Calculations on a neutral Al vacancy (next to 4 S) in AlPS2Se2 (P222) (24-atom cell, from the pure elements) with HSE06+D3(BJ) (remark: doubtful: it includes the strain energy of another functional's geometry) yield a formation enthalpy of 5.46 eV.